Computed values

formula	space group	system	theory	electron effective mass [m₀]
MgCdZnSe3	P3m1	-	PBEsol	0.09
PbPtBr6	R-3m	-	PBE	0.52
monoclinic SrBiO3	-	+1.5% biaxial strain in the (001) plane	PBEsol	0.38
ordered Zr0.5Ti0.5O2	C2/m	-	PBEsol	0.75